Within PBEsol ΔSCF on r2SCAN+rVV10 geometries, an O atom (in C2H6AlO3; bonded to 2 O) of the adsorbed product of the step O-AlMe2* + O3 → O-AlMe(CH2-OOOH)* (earlier: AlMe3 monomer binds at O-H and loses Me as CH4) on (101) surface of α-cristobalite SiO2 with a single-silanol density of 4.9 nm⁻² (areal coverage of 0.61 per square nanometer) (remark: its lab check passed, but had no case like this; the product may have lower forms; less sure, as electrons probably drifted into a level that the hole pulls down) is found to have a core-level O 1s binding energy (from the vacuum level of the adsorbate-free surface, calibrated to one measured line) of 540.42 eV and a core-level O 1s binding-energy shift (relative to the substrate's own line) of 2.48 eV.
Within harmonic transition-state theory on r2SCAN+rVV10//rev-vdW-DF2, the reaction (CH3)3CNH2* → (CH3)3CNH* + H* on N-terminated ε-TaN(10-11) (remark: the same calculation in rev-vdW-DF2 missed its lab check on barriers) is found to have a log10 of the forward rate constant in s⁻¹ (200 °C) of 5.7, a log10 of the forward rate constant in s⁻¹ (300 °C) of 7.0, a log10 of the forward rate constant in s⁻¹ (400 °C) of 7.9, a log10 of the backward rate constant in s⁻¹ (300 °C, per site at unit coverages) of -4.0 and a log10 of the reaction probability per collision from the gas (300 °C) of 0.0.
nitrogen incorporated in place of oxygen in an amorphous oxide of In, Ga and Zn in the atomic ratio 2:1:3 (on O site, pre-defect bond distances to Ga/In/In = 1.89/2.09/2.19 Å) was studied in r2SCAN (remark: a learned potential made the glass; not checked against measurements, and a related check on crystals missed; a single hole may be bound too weakly; one site in one model; may include the glass's own relaxation), where its transition level below conduction band (+1/0) equals 0.26 eV, its transition level below conduction band (0/-1) equals 0.08 eV, its transition level above valence band (+1/0) equals 0.75 eV and its transition level above valence band (0/-1) equals 0.92 eV.
Within detailed balance with unit sticking on r2SCAN+rVV10//rev-vdW-DF2, Al(CH3CH(CH2)CH3)2Cl on the Al termination of Al3Ti(110) (remark: the same calculation in rev-vdW-DF2 missed its lab check on binding energies; some starts fell apart, so it may be short-lived) is found to have a log10 of the desorption rate constant in s⁻¹ (200 °C) of 2.5, a log10 of the desorption rate constant in s⁻¹ (300 °C) of 5.3 and a log10 of the desorption rate constant in s⁻¹ (400 °C) of 7.3.
Within r2SCAN, an O atom (bonded to 1 Ga and 2 Zn; 3.54 Å from the defect) at interstitial H (charge -1; as a hydroxyl; nearest metals Zn at 2.4 Å, Zn at 2.4 Å, In at 2.5 Å, Ga at 2.6 Å and In at 2.6 Å) in a-InGaZnO4 (cooling rate 270 K/ps) (remark: not checked against measurements; a learned potential made the glass; metals trap two of the electrons, and in HSE06 such forms are almost never as stable as charge +1; without the cell's charged background, about 0.2 eV higher per unit of positive charge; with the core hole its sign may differ) is found to have an initial-state O 1s binding-energy shift (relative to its element's mean in the defect-free film) of -0.27 eV and an initial-state O 1s binding-energy shift (relative to the same atom without the defect) of -0.17 eV.
Within HSE06-D3(BJ)//r2SCAN+rVV10 with a ωB97M-V cluster correction, the etch step (*Si)2(*SiH)SiF + H2O2(g) → (*Si)2SiF(OH) + *SiH(OH) (H2O2 breaking the Si-Si dimer bond) on (2×1) Si(100) with H on every dimer atom, one each (cell area 1.18 nm²) (remark: r2SCAN+rVV10 missed its lab check on barriers; a higher saddle may lie on the way; a lower path may exist; a structure isn't fully relaxed; other bonds change too) is found to have an activation barrier (from an intermediate) of 1.95 eV.
Within r2SCAN-D4//ωB97X-D3(BJ), F-atom loss on electron ionization of gaseous SiF(NH2)2 (products: Si(NH2)2⁺ + F + 2 e⁻) (remark: not checked against measurements) is found to have a thermochemical threshold energy at 0 K of 12.75 eV.
Within B2GP-PLYP-D3(BJ)//ωB97X-D3(BJ), the gas-phase dissociation AuBr3 → AuBr2 + Br (remark: not checked against measurements; includes a large, rough spin-orbit shift) is found to have a bond dissociation energy at 0 K of 0.96 eV.
(In, Sb) co-doped anatase TiO2 (1 In_Ti + 1 Sb_Ti in 8 f.u.) (energetically preferred among sampled configurations, mechanically free, P1 structure) was studied in r2SCAN+rVV10 (remark: not checked against measurements), where its shortest lattice constant equals 3.813 Å, its middle lattice constant equals 3.826 Å, its longest lattice constant equals 9.832 Å, its volume per formula unit equals 35.86 Å³ and its largest displacement from an ideal site equals 0.20 Å.
Within r2SCAN+rVV10, a free-standing (100) film of 6 cation layers cut from monoclinic (P21/c) Hf0.5Zr0.5O2 (Hf and Zr in alternate planes, with 1 × (O added as a peroxide) on each face per 27 Å² cell) (remark: the same calculation in HSE06 missed its lab check; the k-mesh can miss a band edge) is found to have an ionisation energy (from the bulk band edge, face with the higher vacuum level) of 8.88 eV and an ionisation energy (from the bulk band edge, face with the lower vacuum level) of 7.95 eV.
A Zn atom (bonded to 4 O; 3.53 Å from the defect) at an O vacancy holding one H (charge +1; as H on metal; the missing O was bonded to 1 In, 1 Ga and 1 Zn; nearest metals Ga at 1.7 Å, Zn at 1.9 Å, In at 2.9 Å, Zn at 3.5 Å and Ga at 3.5 Å) in amorphous 1:2:1 indium-gallium-zinc oxide was studied in r2SCAN (remark: not checked against measurements; a learned potential made the glass; includes a lasting rearrangement of the glass; without the cell's charged background, about 0.2 eV higher per unit of positive charge; with the core hole its sign may differ), where its initial-state Zn 1s binding-energy shift (relative to its element's mean in the defect-free film) equals 0.30 eV and its initial-state Zn 1s binding-energy shift (relative to the same atom without the defect) equals -0.05 eV.
gaseous MgCp(NHtBu) was studied in PBE0-D3(BJ), where its dipole moment equals 0.52 D, its HOMO energy equals -5.50 eV, its theoretical HOMO-LUMO gap equals 5.05 eV, its zero-point energy equals 579.5 kJ/mol, its standard entropy at 298 K equals 464 J/(mol K) and its harmonic wavenumber of the strongest infrared band equals 805 cm-1.
Within r2SCAN, an In atom (bonded to 5 O; to 6 O without the defect; 2.49 Å from the defect) at an O vacancy holding one H (charge -1; as H on metal; the missing O was bonded to 1 In, 1 Ga and 2 Zn; nearest metals Ga at 1.7 Å, Zn at 2.1 Å, In at 2.5 Å, Zn at 2.9 Å and Zn at 3.5 Å) in amorphous 4:2:3 indium-gallium-zinc oxide (remark: such values missed their lab check, which had only other elements; a learned potential made the glass; it may ionize in a larger cell; metals trap two of the electrons, and in HSE06 such forms are almost never as stable as charge +1) is found to have a quadrupole coupling C_Q of ¹¹⁵In of 257 MHz and a field-gradient asymmetry η of 0.76.
A calcium dopant on a silicon site (Ca_Si) in zinc blende silicon carbide (net charge -1, 1 unpaired e⁻, 1E20 defects/cc, free-carrier scattering omitted) was studied in PBEsol (partly with r2SCAN force constants) + T-matrix and Boltzmann transport (remark: the same calculation in r2SCAN missed its lab check on dopants that give free carriers; leaves out scattering by the defect's spin or reorientation; from a small supercell, whose images affect the defect strongly; sensitive to a small gap between the defect's levels), where its mean phonon-defect scattering rate from the mass change alone (2 THz) equals 0.014 ns⁻¹, its mean phonon-defect scattering rate from the mass change alone (3 THz) equals 0.084 ns⁻¹, its mean phonon-defect scattering rate from the mass change alone (4 THz) equals 0.32 ns⁻¹, its mean phonon-defect scattering rate from the mass change alone (6 THz) equals 3.0 ns⁻¹, its mean phonon-defect scattering rate from the mass change alone (8 THz) equals 19 ns⁻¹ and its mean phonon-defect scattering rate from the mass change alone (12 THz) equals 16 ns⁻¹.
the gas-phase oxidative addition Mo(CO)5 + HCl → MoHCl(CO)5 was studied in transition-state theory with Eckart tunneling on CCSD(T)//ωB97X-D3(BJ) (remark: the same calculation in ωB97M-V missed its lab check on rates; part of the path wasn't followed, so the barrier may be higher; overstated, as the saddle lies below the reactants; may be far slower at low pressure; its basis overbinds saddles with such heavy atoms, so the barrier is probably too low), where its log10 of the rate constant in cm³ molecule⁻¹ s⁻¹ (100 °C, high-pressure limit) equals -11.3, its log10 of the rate constant in cm³ molecule⁻¹ s⁻¹ (200 °C, high-pressure limit) equals -11.5, its log10 of the rate constant in cm³ molecule⁻¹ s⁻¹ (300 °C, high-pressure limit) equals -11.7 and its log10 of the rate constant in cm³ molecule⁻¹ s⁻¹ (400 °C, high-pressure limit) equals -11.8.
the reaction TaH3Cp2* + H* → TaH2Cp2* + H2* on Si-terminated TaSi2(10-12) was studied in optB88-vdW//rev-vdW-DF2 (remark: this method puts whole depositions too far uphill), where its reaction energy (each species adsorbed separately) equals -0.30 eV.
Within r2SCAN, Cu at the Σ3 (111)[1-10] symmetric tilt grain boundary in bcc Mo (substituting for Mo, 2.91 solute atoms per nm²) is found to have a shortest Cu-Mo distance of 2.41 Å, a Bader charge of the Cu solute of -0.67 e and an expansion normal to the boundary, relative to the clean one of -0.18 Å.
Ru(CH3)Cl(CO)3 adsorbed on the Ru(0001) surface was studied in rev-vdW-DF2 (remark: this method missed its lab check), where its formation energy (against Ru(s), CH4(g), H2O(g), HCl(g) and H2(g)) equals 2.86 eV.
Within r2SCAN, an O atom (bonded to 2 In and 1 Ga; 3.59 Å from the defect) at interstitial H (charge -1; as H on metal; nearest metals In at 1.9 Å, In at 1.9 Å, Ga at 2.5 Å, Ga at 2.6 Å and In at 3.2 Å) in In-Ga-O in the amorphous phase (In:Ga at. ratio 2:1) (remark: such values missed their lab check; a learned potential made the glass; usually not the lowest form at this charge; includes a lasting rearrangement of the glass) is found to have a quadrupole coupling C_Q of ¹⁷O of 4.49 MHz and a field-gradient asymmetry η of 0.29.
Within PBE0-D3(BJ)/SMD//B3LYP-D4, the wet-etch step in which aqueous OH⁻ breaks the Ge-H bond of SiGe (modeled as the cluster GeH(SiH3)(OH)-H) (extra explicit waters: 3, etchant: 1 M, mechanism: associative) (remark: this method missed its lab check) is found to have a Gibbs energy of the reactant complex relative to the separated reactants (25 °C) of 9.8 kJ/mol, a Gibbs energy of the first transition state relative to the separated reactants (Ge-O forms and H transfer, 25 °C) of 41.4 kJ/mol, a Gibbs energy of the first intermediate relative to the separated reactants (adduct, 25 °C) of 35.9 kJ/mol, a Gibbs energy of the second intermediate relative to the separated reactants (with the bond broken and a new group on the center, 25 °C) of 82.3 kJ/mol, a Gibbs energy of the third transition state relative to the separated reactants (H transfer, 25 °C) of 86.7 kJ/mol and a Gibbs energy of the product complex relative to the separated reactants (25 °C) of 10.5 kJ/mol.
Within PBEsol ΔSCF on HSE06 geometries, a Si atom (bonded to 2 O at 1.63 to 1.64 Å and 2 Si at 2.32 to 2.37 Å; 4.1 Å from the defect's centre; 0.6 Å into the Si from the Si/SiO2 interface at the channel's upper face) at interstitial H (charge -1; 2.2 Å into the amorphous SiO2 from the Si/SiO2 interface at the channel's upper face) in a stack of HfO2-on-SiO2 dielectric stack on the (001) surface of silicon (remark: atoms' shifts narrowly missed their lab check; one small model of the interface; includes a wider rearrangement of the stack; the frozen core made Si's shifts 12% too large in test molecules) is found to have a core-level Si 2p binding-energy shift (relative to the same atom without the defect) of 0.03 eV, an initial-state part of the Si 2p shift (relative to the same atom without the defect) of 0.04 eV and a final-state (screening) part of the Si 2p shift (relative to the same atom without the defect) of -0.01 eV.
Within ωB97X-D3(BJ), gaseous Y(OH)3⁺ (doublet, cation of: trihydroxoyttrium) is found to have a Hirshfeld charge on the Y atom of 1.27 e, a least positive Hirshfeld charge on one hydroxo ligand of -0.22 e, a most positive Hirshfeld charge on one hydroxo ligand of -0.02 e, a Hirshfeld spin population on the Y atom of -0.02, a lowest Hirshfeld spin population on one hydroxo ligand of 0.00 and a highest Hirshfeld spin population on one hydroxo ligand of 0.51.
Within B2GP-PLYP-D3(BJ)//ωB97X-D3(BJ), the gas-phase dissociative electron attachment e⁻ + InMe2(NCO) → InMe(NCO)⁻ + CH3 (remark: not checked against measurements) is found to have a thermochemical threshold energy at 0 K of 0.37 eV.
Within r2SCAN-D4//ωB97X-D3(BJ), the protonolysis reaction RhCl(CO)2 + CH3CH(CH3)OH → Rh(CH3CH(CH3)O)(CO)2 + HCl in the gas phase (remark: the same calculation in ωB97M-V missed its lab check on activation energies; the saddle lies below the separated products) is found to have an activation enthalpy at 298 K (from separated reactants, singlet path) of 12.1 kJ/mol.